{"compound": "low-density amorphous InGaZnO₄ (5.24 g/cm³)", "system": "In atom (with a share of the trapped electrons; neighbours O at 2.05, 2.16 and 2.30 Å; nearest metal In at 2.76 Å; 2.13 Å from the defect) at an O vacancy (charge 0; the missing O was bonded to 2 In and 2 Zn; nearest metals In at 2.1 Å, In at 2.1 Å, Zn at 2.5 Å, Zn at 2.6 Å and Ga at 3.7 Å)", "method": "r2SCAN meta-GGA", "remark": "not checked against measurements; a learned potential made the glass; includes a lasting rearrangement of the glass; with the core hole its sign may differ", "initial-state In 1s binding-energy shift (relative to its element's mean in the defect-free film) [eV]": 0.93, "initial-state In 1s binding-energy shift (relative to the same atom without the defect) [eV]": -0.19}